PdSi (space group Pmmn)
functional: vdW-DF
remark: doubtful: it includes the strain energy of another functional's geometry
formation energy per atom: -0.22 eV atom⁻¹
experiment: PdSi (Pnma): formation enthalpy = -54 kJ/mol

Tl6Al5GaS3Se9 (space group P31m)
functional: MACE-MPA-0 (machine-learned potential)
remark: doubtful: it includes the strain energy of another functional's geometry
formation energy per atom: -0.37 eV atom⁻¹

GaAl$_5$P$_6$ (space group No. 157)
functional: PET-OMat-S (machine-learned potential)
formation energy per atom: -0.59 eV atom⁻¹

ordered Ge$_{0.75}$Si$_{0.25}$O$_2$ (space group No. 5)
functional: PBE
formation energy per atom: -1.91 eV atom⁻¹